r2SCAN meta-GGA predicts that rock-salt ScP (space group Fm-3m) has an electron-phonon resistivity at 300 K of 16.0 uOhm cm.
r2SCAN meta-GGA gives orthorhombic TbRu2CP (space group Cmcm) an electron-phonon resistivity at 300 K of 30.0 uOhm cm.
r2SCAN meta-GGA gives ThCu2 (space group P6/mmm) an electron-phonon resistivity at 300 K of 25.0 uOhm cm.
r2SCAN meta-GGA predicts that cubic Pd2HfIn (space group Fm-3m) has an electron-phonon resistivity at 300 K of 56.0 uOhm cm.
r2SCAN meta-GGA gives In4Sb3Se (space group I-42m) an electron-phonon resistivity at 300 K of 66.0 uOhm cm.
r2SCAN meta-GGA predicts that tetragonal SrAuIn2Ge (space group I4mm) has an electron-phonon resistivity at 300 K of 18.0 uOhm cm.
r2SCAN meta-GGA predicts that orthorhombic RhPdGe2 (space group Pmc2_1) has an electron-phonon resistivity at 300 K of 45.0 uOhm cm.
r2SCAN meta-GGA predicts that monoclinic Zr2NiP (space group P2_1/m) has an electron-phonon resistivity at 300 K of 44.0 uOhm cm.